Simulation summary

According to r2SCAN+rVV10, the etch step (*O)2Si(OH)2 + H2O(g) → (*O)Si(OH)3 + *OH (H2O breaking the Si-O back bond, with a neighbouring group of the surface as the proton's relay; once the site has reacted with 1 H2O) on amorphous SiO<sub>2</sub> surface with 1.4 free OH/nm² (reaction site: Si, initial bonds to O: 1.61, 1.62, 1.63 and 1.63 Å, bond broken: 1.63 Å, cell area: 1.45 nm²) (remark: one patch of a glass that a learned potential made; one site of one small amorphous model; the surface is metastable, as it has a lower form) has a slab HOMO energy vs. vacuum before the reaction step of -7.64 eV, a lowest unoccupied level of the slab relative to the vacuum level before reaction of -1.88 eV and a change in outward dipole moment per cell from the initial surface to the adsorbed products of -0.13 e Å.